First-principles data

| Crystal | Case | Method | Remark | Passivation reaction energy (negative if exothermic) exchanging atoms with N2 molecules and Ge (Fermi level at mid-gap of Si0.25Ge0.75) [eV] |
|---|---|---|---|---|
| Ge dangling bond (backed by two Ge and one Si) with N in place of the Ge near the interface of SiO2 on relaxed Si0.25Ge0.75(001) | 0.5 Å into the Si0.25Ge0.75 from interface 2 | HSE06 | one site in one model; not checked against measurements | 0.64 |